Computed values

We ran DFT-PBEsol on Mn₃Ir₄ (I4/mmm, tetragonal) and found that its crystallographic density Dx is 17.59 g/cc, its mean NN distance is 2.533 Å, its unit-cell parameter a is 2.638 Å, its unit-cell parameter c is 25.34 Å and its average distance from the Mn site to its 12 nearest neighbors is 2.565 Å.